Simulation summary

DFT-r2SCAN gives trigonal FeCoSb2 (space group P-3m1, no. 164) a bulk modulus K of 103 GPa.
DFT-r2SCAN gives orthorhombic MoFe3Au3ZnSn (space group Immm, no. 71) (remark: the magnetic order is undecided) a total magnetic moment per atom of 0.86 μB/atom.
DFT-r2SCAN predicts that orthorhombic titanium monosilicide (TiSi) (space group Pnma, no. 62) (no spin) has a formation energy from the elements of -0.59 eV atom⁻¹. When TiSi (orthorhombic, Pnma) is measured, the formation enthalpy is -39.2 kcal/mol.
DFT-r2SCAN predicts that monoclinic Ba3YN3 (space group P21/c, no. 14) has a formation energy from the elements of -0.90 eV atom⁻¹.
DFT-r2SCAN predicts that hexagonal HfMo3O6 (space group P63/mcm, no. 193) has a calculated band gap of 0.00 eV.
DFT-r2SCAN gives hexagonal Mn3CoGe2 (space group P-6m2, no. 187) a formation energy from the elements of -0.12 eV atom⁻¹.
DFT-r2SCAN gives orthorhombic LaInGa2O6 (space group Pbca, no. 61) a calculated lowest direct bandgap of 3.32 eV.
r2SCAN+rVV10 predicts that monoclinic LaNbSe4 (space group P2/c, no. 13) has a cell volume per atom of 23.7 A^3/atom.
r2SCAN+rVV10 predicts that rhombohedral ScTi3Sb4 (space group R-3m, no. 166) (remark: the magnetic order is undecided) has a total magnetic moment per atom of 0.00 μB/atom.
DFT-r2SCAN gives a (10-17) slab of zeta-Ta4C3 (space group R-3m, no. 166) a work function of 3.85 eV.
DFT-r2SCAN gives monoclinic Ca3TiO5 (space group Cc, no. 9) (no spin) a formation energy from the elements of -3.29 eV atom⁻¹.
r2SCAN+rVV10 gives AlGe5Bi2 (space group C2/m) a total magnetic moment per atom of 0.00 μB/atom.
DFT-r2SCAN predicts that tetragonal Mn2Co4GeSi (space group P4/mmm, no. 123) has a formation energy from the elements of -0.38 eV atom⁻¹.
r2SCAN+U, by a search for non-collinear orders gives MnFe3Sc4O12 (space group P31m) a net magnetisation with non-collinear spins allowed of 0.00 μB per formula unit.
r2SCAN+rVV10 predicts that orthorhombic Sc2SnO4 (space group Pnma, no. 62) has a formation energy from the elements of -3.05 eV atom⁻¹.
r2SCAN+rVV10 predicts that Zn2WO5 (space group P-1) has a calculated band gap of 3.07 eV.
DFT-r2SCAN predicts that triclinic K2Zn7Po4 (space group P-1, no. 2) (no spin) has a formation energy from the elements of -0.31 eV atom⁻¹.
DFT-r2SCAN gives monoclinic Mg2Fe13V8O32 (space group C2/m, no. 12) a maximum on-site magnetic moment of 3.55 μB, a magnetisation μ0M of 0.04 T and an energy gain of the FM state over the most stable alternative spin configuration of -228 meV per magnetic atom.
r2SCAN+rVV10 gives monoclinic ZnFeAuSe3 (space group Cm, no. 8) a calculated band gap of 0.25 eV.
DFT-r2SCAN predicts that orthorhombic Ga2HfO5 (space group Cmc21, no. 36) has a formation energy from the elements of -2.63 eV atom⁻¹.
r2SCANh predicts that monoclinic LuMgHf2O5N (space group P21, no. 4) has a formation energy from the elements of -3.24 eV atom⁻¹.
r2SCAN+rVV10 predicts that a (1 1 0) slab of orthorhombic Li2HgSnTe4 (space group Pmn21, no. 31) has a surface energy σ of 0.26 J/m2.
DFT-r2SCAN gives orthorhombic In2NbO5 (space group Pbcn, no. 60) a total magnetic moment per atom of 0.00 μB/atom.
r2SCAN+U predicts that YTi7O12 (space group C2/c) (remark: the magnetic order is undecided) has a total magnetic moment per atom of 0.35 μB/atom.
DFT-PBEsol predicts that tetragonal Sm2Pt9Al14 (space group I4/mmm, no. 139) has a modulus of elasticity in shear of 38 GPa and a modulus of elasticity in tension of 104 GPa.
DFT-HSE06 gives BaSrTc2O6 (space group P4/mmm) a cell volume per atom of 12.7 A^3/atom.
DFT-r2SCAN predicts that tetragonal VCoPd5Te2 (space group I4mm, no. 107) has a formation energy from the elements of -0.25 eV atom⁻¹.
DFT-r2SCAN gives orthorhombic V2FeIr (space group Ama2, no. 40) a cell volume per atom of 13.2 A^3/atom.
r2SCAN+U+rVV10 predicts that triclinic AgMnSbO4F2 (space group P-1, no. 2) has a formation energy from the elements of -1.74 eV atom⁻¹.
r2SCAN+rVV10 gives orthorhombic Bi2GeSe5 (space group Pnma, no. 62) a cell volume per atom of 26.9 A^3/atom.
G0W0 with spin-orbit coupling gives cubic Sc3Ga5O12 (space group Ia-3d, no. 230) a calculated band gap of 6.28 eV.
r2SCAN+rVV10 predicts that monoclinic MoSiO5 (space group Cc, no. 9) has a formation energy from the elements of -2.46 eV atom⁻¹.